Within DFT-r2SCAN, CoNi3Pt2 (P2/m, no. 10) is found to have a ΔEf of -0.1 eV/atom.
Ba2Ir3O9 (P-62c, no. 190) was studied in DFT-r2SCAN, where its ΔEf equals -1.5 eV/atom.
Ag2In8As7Te3 (Cm, no. 8) was studied in DFT-r2SCAN, where its ΔEf equals -0.3 eV/atom.
Ti2V9Se16 (P-1, no. 2) was studied in DFT-PBEsol, where its ΔEf equals -0.9 eV/atom.